Task: estimate the DFT-LDA result for orthorhombic Co3Pd3Ni2 (space group Pmm2, No. 25).
Answer: computed band gap 0.00 eV

Task: estimate the DFT (PBEsol) result for Ba3Sn2 (space group P43212).
Answer: lattice constant a 6.558 Å, lattice constant c 17.81 Å, density 5.631 g/cm³ and mean distance to the nearest neighbour 3.288 Å

Q: What does optB88-vdW give for monoclinic Sn2CGe (space group Pm, No. 6) (at 6 GPa) (remark: doubtful)?
A: The density of states within about 0.2 eV of the Fermi level is 0.373 states/eV per atom.

Task: estimate the LAK result for GdScO3 (space group Pnma) (+3% biaxial strain in the (001) plane).
Answer: largest spin moment on one atom 6.708 μB